{"formula": "OsAsS", "sg": "P21", "xc": "r2SCAN+rVV10", "κL along the highest-κ direction at 300 K (r2SCAN, BTE) [W m⁻¹ K⁻¹]": 38.77}
{"formula": "IrSn", "sg": "P-62m, hexagonal", "xc": "r²SCAN", "magnetic moment [μB per atom]": 0.0}
{"formula": "SrLa3Te4", "sg": "Pm-3m, cubic", "xc": "r2SCAN+rVV10", "plasma frequency anisotropy ωp,mid/ωp,max along the principal axes": 1, "planar-surface αs [%]": 59, "visible light transmittance of a film 200 nm thick [%]": 8, "−Re(ε)/Im(ε) at a wavelength of 555 nm": 0.00, "reflectivity at 555 nm [%]": 9, "polarised reflectance contrast ΔR at 555 nm [points]": 0}
{"formula": "ZnBeSe2", "sg": "P-4m2, tetragonal", "xc": "G0W0 with spin-orbit coupling", "calculated bandgap energy [eV]": 3.9}
{"formula": "LiSc3Au4", "sg": "Im-3m, cubic", "xc": "PBEsol", "bulk modulus [GPa]": 105}
{"formula": "OsIr3Al4", "sg": "Im-3m, cubic", "case": "(110) face", "xc": "PBEsol", "E_surf [J m-2]": 2.6}
{"formula": "InTaO3F2", "sg": "Pmma, orthorhombic", "xc": "HSE06", "magnetic moment [μB per atom]": 0.0}
{"formula": "Mg2BeP2", "sg": "P3m1, trigonal", "xc": "r2SCAN with independent particles and G0W0's gap, at long wavelengths", "long-wavelength birefringence in the independent-particle approximation": 0.195, "long-wavelength refractive index (IPA)": 2.77}
{"formula": "GaAl2As3", "sg": "P3m1, trigonal", "case": "temperature: 300", "xc": "Boltzmann equation in the hybrid HSE06", "average lattice thermal conductivity at 300 K from the Boltzmann transport equation (HSE06) [W m⁻¹ K⁻¹]": 46.04, "lattice thermal conductivity along the least conductive direction at 300 K (BTE, HSE06) [W m⁻¹ K⁻¹]": 37.71, "ratio of κL along the most conductive direction to that along the least conductive at 300 K (Boltzmann transport, HSE06)": 1.33, "HSE06 mean relative line width of the phonon modes at 300 K from the Peierls-Boltzmann equation [%]": 0.30, "off-diagonal share of the lattice thermal conductivity at 300 K in an HSE06 BTE calculation [%]": 0.30}
{"formula": "ReB2", "sg": "R-3m, rhombohedral", "xc": "optB86b-vdW", "calculated bandgap energy [eV]": 0.0}
{"formula": "W2FeB2", "sg": "P4/mbm, tetragonal", "xc": "r²SCAN", "mean atomic volume [Å^3/atom]": 11}
{"formula": "Ba2WO5", "sg": "P4mm, tetragonal", "xc": "r²SCAN", "formation energy from the elements [eV atom⁻¹]": -2.9}